First-principles data

DFT (r2SCAN) gives monoclinic CuLa4O7 (C2/m, No. 12) (under uniaxial strain of -0.8% in the [100] direction) a lattice constant a of 13.24 Å, a lattice constant b of 4.064 Å, a lattice constant c of 9.189 Å, a density of 6.695 g/cm³, a mean distance to the nearest neighbour of 2.200 Å and a shortest distance from O to its first shell of neighbours of 1.903 Å.

DFT (PBEsol) predicts that tetragonal HoSe (I4/mmm, No. 139) (remark: doubtful) has a lattice constant a of 4.074 Å and a longest distance from Ho to its first shell of neighbours of 2.881 Å.

r²SCAN+D3(BJ) gives orthorhombic C4H6Te2 (Fdd2, No. 43) (remark: doubtful) a lattice constant a of 7.191 Å.

DFT (r2SCAN) predicts that monoclinic NiPdRu2SiGe3 (Cm, No. 8) has a lattice constant a of 11.26 Å, a lattice constant b of 6.362 Å, a lattice constant c of 8.547 Å, a density of 8.812 g/cm³, a mean distance to the nearest neighbour of 2.425 Å and a β of the conventional cell of 130.9 °.

DFT (PBEsol) predicts that rhombohedral Co4MnTe6 (R-3, No. 148) (ε_biax = -3% in the (0001) plane) (remark: not the ground state) has a lattice constant a of 6.505 Å, a lattice constant c of 16.34 Å, a density of 8.787 g/cm³, a mean distance to the nearest neighbour of 2.530 Å, a shortest distance from Te to its first shell of neighbours of 2.512 Å and a longest distance from Te to its first shell of neighbours of 2.621 Å.

DFT (PBEsol) predicts that γ-MnS (P = 1.5 GPa) (remark: not the ground state) has a lattice constant a of 3.891 Å, a lattice constant c of 6.276 Å, a density of 3.511 g/cm³, a mean distance to the nearest neighbour of 2.371 Å, a shortest distance from S to its first shell of neighbours of 2.371 Å and a longest distance from S to its first shell of neighbours of 2.379 Å. As measured, MnS (B4, P63mc) at ambient pressure has a = 3.988, c = 6.433 Å. As measured, MnS (γ, red, hexagonal, P63mc) at ambient pressure has a density of 3.26 g/cm³.

DFT (r2SCAN) gives tetragonal Ti2ZrN3 (I4/mmm, No. 139) (under uniaxial strain of -2.25% in the [110] direction) a lattice constant a of 3.075 Å, a lattice constant c of 13.19 Å, a density of 6.099 g/cm³, a mean distance to the nearest neighbour of 2.090 Å, a shortest distance from Zr to its first shell of neighbours of 2.144 Å and a longest distance from Zr to its first shell of neighbours of 2.231 Å.

hybrid DFT (HSE06) predicts that trigonal AlSiO3 (P-31m, No. 162) (under uniaxial strain of +1% in the [1-100] direction) has a lattice constant a of 4.741 Å, a lattice constant c of 5.578 Å, a density of 3.173 g/cm³, a mean distance to the nearest neighbour of 1.706 Å, a shortest distance from Si to its first shell of neighbours of 1.659 Å and a longest distance from Si to its first shell of neighbours of 1.662 Å.

DFT (PBEsol) gives monoclinic NiPt4Co2Fe (P2/m, No. 10) (ε_biax = +0.5% in the (100) plane) a lattice constant a of 4.508 Å, a lattice constant b of 2.684 Å, a lattice constant c of 8.846 Å, a density of 16.06 g/cm³, a mean distance to the nearest neighbour of 2.621 Å and a shortest distance from Ni to its first shell of neighbours of 2.623 Å.

hybrid DFT (HSE06) predicts that Co2NiSiO4 (Fmm2) has a lattice constant a of 6.308 Å, a lattice constant b of 6.293 Å, a lattice constant c of 8.982 Å, a density of 5.004 g/cm³ and a mean distance to the nearest neighbour of 1.762 Å.

DFT (r2SCAN) gives D022 Al3V (ε_biax = +2% in the (110) plane) a lattice constant a of 3.771 Å, a lattice constant c of 8.400 Å, a density of 3.667 g/cm³, a mean distance to the nearest neighbour of 2.634 Å, a shortest distance from Al to its first shell of neighbours of 2.634 Å and a longest distance from Al to its first shell of neighbours of 2.822 Å. Experiment gives unstrained Al3V (tetragonal, I4/mmm) a = 3.78, c = 8.322 Å.

DFT (r2SCAN) predicts that LuNbSe4 (C2/c) has a lattice constant a of 8.077 Å, a lattice constant b of 14.02 Å, a lattice constant c of 6.410 Å, a density of 6.669 g/cm³, a mean distance to the nearest neighbour of 2.569 Å and a β of the conventional cell of 126.8 °.